Simulation summary

compound	symmetry	functional	Re εr at 633 nm wavelength	dielectric loss factor ε″ at 633 nm wavelength
PtAuGe₃	C2/m, #12	r2SCAN	-3.7	25
Ca₃ZnAl₃	C2/m, #12	r2SCAN	-8.0	16
Mg₈RuAu₂	Immm, #71	r2SCAN	-5.3	20
ScZrAu2	P4/mmm	r2SCAN	-4.9	9.5
Ca2HfPt7As3	I-4m2	r2SCAN	2.0	20
Sc₄ZrRu₅	P4/mmm, #123	r2SCAN	4.8	13
Cr₂P	P-62m, #189	r2SCAN	9.9	15
Sc₇As₂Te₂	Imm2, #44	r2SCAN	3.0	11
Y₆As₃PS₂	C2/m, #12	r2SCAN	6.6	3.5
Hf2Pd9Cu	P4/mmm	r2SCAN	19	26
V₃GeN	Cmcm, #63	r2SCAN	-5.2	26
Zn₇Ga	I4/mmm, #139	r2SCAN	-35	6.3
Y₅GeTe₅	C2/m, #12	r²SCAN+rVV10	7.4	5.5
Ag4Ga	Fdd2	r2SCAN	-19	17
Y4PtTe2Se	P2/m	r²SCAN+rVV10	5.0	4.8
HoNi₄B	P6/mmm, #191	r2SCAN	-5.6	27